Within r2SCAN meta-GGA, InAlN₂ in R3̄m, rhombohedral (under 5 GPa) is found to have a change in cell volume of -2.103 %. TlScF6 in R-3 (at 20 GPa) was studied in HSE06 hybrid DFT, where its change in cell volume equals -34.04 %. Within HSE06+D3, As2Se3 in P-3m1 (at 1 GPa) is found to have a change in cell volume of -3.051 %. Within r2SCAN meta-GGA, Sc₄S in R3̄m, rhombohedral (under 2 GPa) is found to have a change in cell volume of -2.915 %. Within rev-vdW-DF2, GaAlO3 in R3m (at 2 GPa) is found to have a change in cell volume of -4.572 %. AlBN2 in P3m1 (at 2.5 GPa) was studied in r2SCAN meta-GGA, where its change in cell volume equals -0.943 %. MgZnSe₂ in R3m, rhombohedral (under 6 GPa) was studied in r2SCAN meta-GGA, where its change in cell volume equals -8.402 %. Within r2SCAN meta-GGA, Hg₃SSe₂ in P3m1, trigonal (under 2 GPa) is found to have a change in cell volume of -3.461 %.